First-principles data

ordered Sn0.375Ge0.625 [Pmm2], neutral germanium-site vacancy (site 3 of 3), 32-atom cell; HSE06; density of states N(E) averaged over approximately EF ± 0.4 eV: 0.170 states/eV per atom
CaZn4Si3 [P4/mmm], As substituting for Si (5-fold site), 16.7% As; PBEsol; density of states N(E) averaged over approximately EF ± 0.4 eV: 0.227 states/eV per atom
cabriite (Pd2CuSn); r²SCAN+rVV10; density of states N(E) averaged over approximately EF ± 0.4 eV: 0.434 states/eV per atom
SrH4N2 [I41/amd]; HSE06; computed Eg: 3.8 eV
low-pressure magnesium boron nitride, germanium substitutional on nitrogen (4-fold site), 1 in 18; M08-HX (remark: doubtful); computed maximum gap around the Fermi energy: 2.809 eV; computed E_LUMO − E_HOMO: 2.809 eV
Ta2Se3 [P21/m], (010) surface, 6.7 Å film; HSE06; computed Eg: 0.0 eV
Y3Cu4Si2 [C2/m], (001) surface, 15.3 Å film; r²SCAN (remark: doubtful: the cells may differ in a second way, such as a distortion that only some of them made, so their differences needn't come from the stated change); density of states N(E) averaged over approximately EF ± 0.2 eV: 0.443 states/eV per atom
ZrSc7Pt4Zn2 [R-3m], far pair; r²SCAN; density of states N(E) averaged over approximately EF ± 0.4 eV: 0.652 states/eV per atom; pair interaction energy E_int (negative values indicate attraction): -0.020 eV
ordered AlP0.5As0.5 [P1], silicon substitutional on arsenic (site 4 of 4), 1 in 8; HSE06 (remark: doubtful: it includes the strain energy of another functional's geometry); energy of substitution: 2.6 eV
PtPd6Au2 [C2/m], neutral gold-site vacancy, 36-atom cell; mBEEF; density of states N(E) averaged over approximately EF ± 0.4 eV: 1.410 states/eV per atom
V4W5 [I4/mmm]; HSE06 (remark: doubtful: it includes the strain energy of another functional's geometry); formation energy: -0.1 eV/atom
MgCd8 [I4/mmm]; vdW-DF3-opt2; mean atomic volume: 21 A^3/atom
ordered In0.25Al0.75N [P21], neutral aluminum antisite on the indium site, 32-atom cell, from the pure elements; r²SCAN; E_f: -3.0 eV
Y2Ni2Cu3 [C2/m], (100) surface, 4.4 Å film; HISS; computed Eg: 0.0 eV
AgCu [P21/m], (001) surface, 17.9 Å film; PET-OMat-S (machine-learned potential); γ_surf: 1.0 J/m²
Ca2CuFeO3S [P4/nmm]; PBEsol; mean atomic volume: 13 A^3/atom
MgZn2P2 [P-3m1], (11-20) surface, 9.8 Å film; WC (remark: doubtful: it includes the strain energy of another functional's geometry); γ_surf: 0.9 J/m²
KCuFCl2 [I4/mcm], (100) surface, 10.5 Å film; LDA; E_vac − EF: 6.8 eV
CsH5P2O8 [P-1], neutral oxygen-site vacancy (site 8 of 8), 32-atom cell; HSE06; computed maximum gap around the Fermi energy: 7.633 eV; computed E_LUMO − E_HOMO: 7.633 eV
La3Pd [Cmcm], neutral La vacancy (15-fold site), 24-atom cell, Pd-rich; r²SCAN+SOC (remark: doubtful: it includes the strain energy of another functional's geometry); E_f: 1.5 eV
Mn2As2O7 [C2/m], (110) surface, 10.4 Å film; PBEsol+SOC (remark: not the ground state; doubtful: it includes the strain energy of another functional's geometry); γ_surf: 0.4 J/m²
ScRhSi3 [Cmmm]; r²SCAN; density of states N(E) averaged over approximately EF ± 0.2 eV: 0.390 states/eV per atom
ordered Hf0.5Ti1.5Al [P-3m1]; r²SCAN; density of states N(E) averaged over approximately EF ± 0.4 eV: 0.923 states/eV per atom
Ta4CoP [I422], neutral Ta-on-Co antisite, 24-atom cell, from the pure elements; SCAN+rVV10 (remark: doubtful: it includes the strain energy of another functional's geometry); E_f: 2.9 eV
Pt2CuZn [R-3m], neutral copper-site vacancy, 36-atom cell, from the pure elements; r²SCAN+SOC (remark: doubtful: it includes the strain energy of another functional's geometry); E_f: 0.9 eV
RhPd5 [Cmmm], (010) surface, 17.4 Å film; r²SCAN+D3(BJ)-ATM; γ_surf: 2.0 J/m²
Sn3S4Se2 [R3], two-dimensional crystal, 3 layers; LDA; electron band mass: 0.46 m0
InGa3Al3Sb7 [P1], neutral aluminum-site vacancy (site 3 of 3), 28-atom cell, from the pure elements; MACE-MPA-0+D3(BJ) (machine-learned potential); E_f: 1.4 eV
HfTi5C3 [C2/m], neutral carbon-site vacancy (site 2 of 4), 36-atom cell; r²SCAN; average outward relaxation of the first-neighbor shell around the defect: 0.004 angstrom; maximum host-atom displacement: 0.066 angstrom
In4AlAs3Sb2 [Cm]; r²SCAN; mean atomic volume: 30 A^3/atom
ordered Ba0.75Sr0.25O2 [Fmmm]; PBEsol (remark: doubtful: the cell and its end members may not have kept one structure); ΔH_mix relative to SrO2 (Immm) and BaO2 (Immm): 9.355 meV per atom
Ti5V7 [P-3m1], (10-10) surface, 12.9 Å film; r²SCAN; E_vac − EF: 4.0 eV